| compound | symmetry | theory | average nearest-neighbor distance for gallium atoms [angstrom] |
|---|---|---|---|
| InGa5NPSb4 | Pmm2, No. 25 | r2SCAN meta-GGA | 2.203 |
| AlGaNP | P1, No. 1 | r²SCAN+D3(BJ) | 2.021 |